Task: estimate the MACE-MPA-0 (machine-learned potential) result for orthorhombic K4Au4SeS7 in Imm2.
Answer: highest Γ-point phonon frequency of the simulation cell 303.9 cm⁻¹ and ΔE_mix vs. P4/mbm KAuSe2 and P4/mbm KAuS2 0.028 meV/atom

Q: What does optB88-vdW give for a scandium substitutional on zirconium (13-fold site) in monoclinic Co2Zr3Si4 in C2/m (1/9 substitution)?
A: The N(E) within ~0.4 eV of E_F is 0.594 states/eV per atom.

Task: estimate the HISS result for a cadmium substitutional on zinc in cubic In2MnZnF6 in Fm-3m (1/4 substitution) (remark: doubtful: the cells may differ in a second way, such as a distortion that only some of them made, so their differences needn't come from the stated change).
Answer: calculated largest eigenvalue gap in the neighborhood of the Fermi level 3.738 eV and calculated gap between the highest occupied and lowest unoccupied levels 3.738 eV

Q: What does DFT-LDA give for the (0 0 1) surface plane of triclinic calcium carbonate in P-1 (12.5 Å thick)?
A: The E_vac − E_CBM is 1.49 eV.

Task: estimate the r2SCAN meta-GGA result for the (1 0 0) surface plane of tetragonal LaSnSe in P4/nmm (16.7 Å thick) (remark: doubtful).
Answer: N(E) within ~0.2 eV of E_F 0.400 states/eV per atom

Task: estimate the HISS result for a sheet of PtV2Se6 in C2/m (2 layers) (remark: doubtful: this k-mesh is coarse for a metal).
Answer: workfunction 6.22 eV

Q: What does MACE-MPA-0 (machine-learned potential) give for a neutral platinum monovacancy (site 2 of 2) in orthorhombic Rb2Pt3S4 in Fmmm (36-atom supercell, referenced to the pure elements) (remark: doubtful: it relaxed to a cell whose proportions differ from the given one's by over 8%)?
A: The E_f is 1.14 eV.

Q: What does DFT (PBEsol) give for monoclinic MgCu2Zn6 in C2/m?
A: The N(E) within ~0.4 eV of E_F is 0.274 states/eV per atom.

Q: What does mBEEF give for cubic triiron aluminide in Fm-3m?
A: The N(E) within ~0.4 eV of E_F is 0.826 states/eV per atom, the spin polarisation in the vicinity of the Fermi level is -56.44 % and the maximum spin magnetic moment on a single atom is 2.563 Bohr magnetons.
As measured, it has an ordered moment of 2.14 μB (D03, for Fe, the other Fe site, not Fe1).

Task: estimate the r2SCAN meta-GGA result for a neutral tungsten monovacancy in orthorhombic WMoRh2 in Pmm2 (32-atom supercell).
Answer: average displacement of first-nearest-neighbor atoms away from the defect site -0.034 Å and greatest distance moved by any host atom 0.106 Å

Q: What does r²SCAN+SOC give for trigonal Cd3ZnS2Te2 in P3m1 (remark: doubtful: the gap is so narrow that the bands may be inverted)?
A: The hole conductivity effective mass (directional harmonic mean) is 0.248 mₑ.

Q: What does DFT (PBEsol) give for monoclinic ZnGePAs in Cc?
A: The atomic volume is 21.0 Å^3/atom.